DFT results

orthorhombic ordered Ge₀.₂₅Si₀.₇₅ (Fmm2, No. 42), As_Ge center, 1 out of 8 | vdW-DF2 (remark: doubtful: it includes the strain energy of another functional's geometry) | substitution energy 0.51 eV
orthorhombic TaGaCd₂P₄ (Pmm2, No. 25), Ge_P center (next to 2 Cd and 2 Ta), 1 out of 16 | PET-OMat-S (machine-learned potential) | substitution energy 1.64 eV
orthorhombic ordered PtGe₀.₅Si₀.₅ (Pmc2₁, No. 26), In_Ge center, 1 out of 8 | r2SCAN+SOC (remark: doubtful: it includes the strain energy of another functional's geometry) | substitution energy -0.18 eV
trigonal ordered Ga₀.₇₅Al₀.₂₅N (P3m1, No. 156), Mg_Al center, 1 out of 4 | rev-vdW-DF2 (remark: doubtful: it includes the strain energy of another functional's geometry) | substitution energy 3.03 eV
rhombohedral InTlLi₅ (R3m, No. 160), Cd_Tl center, 1 out of 4 | PBE | substitution energy 0.15 eV
Ti8C5 (R-3m), N substituting for C (site 2 of 3), 1 in 20 | MACE-MPA-0 (machine-learned potential) | substitution energy -2.00 eV
Ge2SbAuTe5 (P3m1), I substituting for Te (next to 6 Ge), 1 in 20 | MACE-MPA-0 (machine-learned potential) | substitution energy -0.14 eV
trigonal Al₂NP (P3m1, No. 156), Si_N center (site 1 of 3), 1 out of 9 | LDA | substitution energy 3.77 eV
trigonal SiGe₁₁ (P3m1, No. 156), Sb_Si center, 1 out of 4 | PET-OMat-S (machine-learned potential) | substitution energy 0.36 eV
trigonal titanium aluminide (P-3m1, No. 164), Nb_Ti center, 1 out of 18 | PET-OMat-S (machine-learned potential) | substitution energy 0.26 eV
orthorhombic ordered NbAs₀.₅P₀.₅ (Imm2, No. 44), S_As center, 1 out of 9 | optB88-vdW (remark: doubtful: it includes the strain energy of another functional's geometry) | substitution energy -1.27 eV
SrCu2Sb2 (Cmme), Si substituting for Sb (5-fold site), 1 in 12 | PBEsol | substitution energy 0.33 eV